Calculated properties

Q: What does PBEsol give for MgZn2O3 (I-4m2, #119) (at 15 GPa)?
A: The min. optical phonon freq. at Γ (imag. as negative) is 106.1 cm⁻¹.

Task: estimate the HISS result for La2RhGe (Amm2).
Answer: min. optical phonon freq. at Γ (imag. as negative) 56.85 cm⁻¹

Q: What does r2SCAN give for Ca3PF3 (P21/m, #11)?
A: The min. optical phonon freq. at Γ (imag. as negative) is -103.4 cm⁻¹.

Q: What does HSEsol give for RuPtAl2 (P4/mmm, #123)?
A: The min. optical phonon freq. at Γ (imag. as negative) is 148.1 cm⁻¹.

Q: What does MACE-MPA-0 (machine-learned potential) give for CaGeSe2 (Pm, #6)?
A: The min. optical phonon freq. at Γ (imag. as negative) is 59.45 cm⁻¹.

Task: estimate the EAM (force field) result for PdCu2 (C2/m, #12) (at 4 GPa).
Answer: min. optical phonon freq. at Γ (imag. as negative) 109.3 cm⁻¹

Task: estimate the HSE06 result for Cd3Zn2STe4 (Cm) (-3.6% biaxial strain in the (010) plane, other dimensions held).
Answer: min. optical phonon freq. at Γ (imag. as negative) 28.91 cm⁻¹

Q: What does MACE-MPA-0 (machine-learned potential) give for Ce2CuO4 (Cmce, #64)?
A: The min. optical phonon freq. at Γ (imag. as negative) is -123.1 cm⁻¹.